With PET-OMAD-S (machine-learned potential), we obtain for the (0 0 1) surface of orthorhombic Nb3N5 (Cmcm, no. 63) (slab thickness = 5.2 Å) an E_surf of 1.77 J m⁻².
Calculations on the (1 0 0) surface of tetragonal SrCaTi2O6 (I-42m, no. 121) (slab thickness = 5.5 Å) with r2SCAN meta-GGA yield an E_surf of 1.00 J m⁻².